Simulation summary

DFT (LDA) predicts that beta-RbCuC2 has a lowest ω_opt(Γ) (< 0 if imaginary) of 38.70 1/cm.
DFT-PBEsol gives ScNbRuFe (F-43m) a lowest ω_opt(Γ) (< 0 if imaginary) of 202.3 1/cm.